Calculated properties

Within DFT (PBEsol), an individual Ta atom on the (0001) surface of Hf is found to have a nearest-neighbour distance to Hf at the preferred adsorption site of 2.63 Å, an adatom height at the lowest-energy site, relative to the outermost atom of the clean surface of 1.90 Å and a magnitude of the Hirshfeld atomic spin population N↑ − N↓ of the adatom at the minimum-energy site of 1.17 μB.